{"compound": "Fe5Co2Ni3", "space_group": "P4/mmm", "method": "r²SCAN", "DOS within ~0.4 eV of EF [states/eV per atom]": 0.722, "spin polarization around the Fermi energy [%]": -62.06, "maximum local spin moment [μ_B]": 2.856}
{"compound": "W12TaMo", "space_group": "P-1", "method": "GGA-PBE", "DOS within ~0.4 eV of EF [states/eV per atom]": 0.435}